{"compound": "gas-phase reaction TiCl4 + Si(CH3)(OSiH3)3 → Ti(CH3)Cl3 + SiCl(OSiH3)3", "system": "second reactant: a molecular model of a methyl; surface modeled: a low-k organosilicate", "method": "PW6B95-D3(BJ)//ωB97X-D3(BJ)", "remark": "not checked against measurements; another of the model's groups binds in the highest saddle, which may lie too low", "enthalpic barrier at 298 K from infinitely separated reactants along the singlet reaction path [kJ/mol]": 142.4}
{"compound": "gas-phase reaction SnH3(SiMe3) → SnH2 + SiHMe3", "method": "ωB97M-V//PBE0-D3(BJ)", "remark": "not checked against measurements", "enthalpy of activation at 298 K (one step) [kJ/mol]": 124.2, "one-step activation free energy at 298 K and 1 bar [kJ/mol]": 125, "one-step activation free energy at 500 K and 1 bar [kJ/mol]": 126, "one-step activation free energy at 700 K and 1 bar [kJ/mol]": 126}
{"compound": "gas-phase reaction Si(CH3)3(N(CH3)2) + cyclo[NHSiH2NHSiH2] → Si(CH3)3(NHSiH2NHSiH2N(CH3)2)", "system": "second reactant: a molecular model of a silazane ring of two Si; surface modeled: silicon nitride", "method": "ωB97M-V//ωB97X-D3(BJ)", "remark": "not checked against measurements; a structure keeps a stray imaginary mode", "enthalpic barrier at 298 K from infinitely separated reactants along the singlet reaction path [kJ/mol]": 41.6}
{"compound": "gas-phase protolysis Pt(acac)2 + N2H4 → Pt(NH2NH)(acac) + Hacac", "system": "Hacac: acetylacetone (enol), acac: acetylacetonate", "method": "PBE0-D3(BJ)//ωB97X-D3(BJ)", "remark": "the same calculation in ωB97M-V missed its lab check on activation energies", "enthalpic barrier at 298 K from infinitely separated reactants along the singlet reaction path [kJ/mol]": 68.8}
{"compound": "gas-phase reaction Bi(OEt)3 → Bi(OH)(OEt)2 + C2H4", "method": "r2SCAN-D4//PBE0-D3(BJ)", "remark": "not checked against measurements", "enthalpy of activation at 298 K (one step) [kJ/mol]": 231.5}
{"compound": "vapor-phase conversion of AlCl3 and Si2H6 into AlHCl2 and SiH3SiH2Cl by exchange of ligands", "method": "r2SCAN-D4//ωB97X-D3(BJ)", "remark": "not checked against measurements; the saddle lies below the separated products", "enthalpic barrier at 298 K from infinitely separated reactants along the singlet reaction path [kJ/mol]": 55.6}
{"compound": "gas-phase reaction SiHCl3 + H2O → SiCl3(OH) + H2", "method": "ωB97M(2)//PBE0-D3(BJ)", "remark": "not checked against measurements; the barrier from the reactants' complex may be much higher", "enthalpy of activation, ΔH‡, at T = 298 K for a single step, with separated reactants as the zero of enthalpy [kJ/mol]": 146.6}
{"compound": "gas-phase oxidative addition of NH3 to Pt(CH3)2 to form PtH(CH3)2(NH2)", "method": "PW6B95-D3(BJ)//ωB97X-D3(BJ)", "remark": "the same calculation in ωB97M-V missed its lab check on activation energies", "enthalpic barrier at 298 K from infinitely separated reactants along the singlet reaction path [kJ/mol]": 72.4}
{"compound": "gas-phase reaction RuO4 + Si(OH)(OSiH3)3 → RuO3(OSi(OSiH3)3)(OH)", "system": "second reactant: a molecular model of a lone silanol; surface modeled: silica", "method": "ωB97M-V//ωB97X-D3(BJ)", "remark": "not checked against measurements", "enthalpic barrier at 298 K from infinitely separated reactants along the singlet reaction path [kJ/mol]": 115.6}
{"compound": "gas-phase reaction MoF4 + H2 → MoHF3 + HF", "method": "ωB97M(2)//PBE0-D3(BJ)", "remark": "not checked against measurements; oxidative addition wasn't searched", "enthalpy of activation, ΔH‡, at T = 298 K for a single step, with separated reactants as the zero of enthalpy [kJ/mol]": 125.7}
{"compound": "the gas-phase reaction SnH3(NiPr2) → SnH2 + HNiPr2", "method": "ωB97M(2)//PBE0-D3(BJ)", "remark": "not checked against measurements", "enthalpy of activation at 298 K (one step) [kJ/mol]": 183.6}
{"compound": "the gas-phase reaction HF + Si(OCH3)(OSiH3)3 → Si(OH)(OSiH3)3 + CH3F", "system": "second reactant: a molecular model of a methoxy group; surface modeled: silica", "method": "PW6B95-D3(BJ)//ωB97X-D3(BJ)", "remark": "not checked against measurements", "enthalpic barrier at 298 K from infinitely separated reactants along the singlet reaction path [kJ/mol]": 251.2}